{"compound": "C15 YAl₂", "method": "rSCAN", "density of states N(E) averaged over approximately EF ± 0.2 eV [states/eV per atom]": 0.577}
{"compound": "rock-salt InN", "space_group": "Fm-3m", "system": "+1.5% uniaxial strain along [001], other dimensions held", "method": "r²SCAN", "average nearest-neighbor distance [Å]": 2.331, "minimum first-shell coordination distance d_min of N [Å]": 2.331, "longest N–X distance (X = first-shell neighbor) [Å]": 2.366}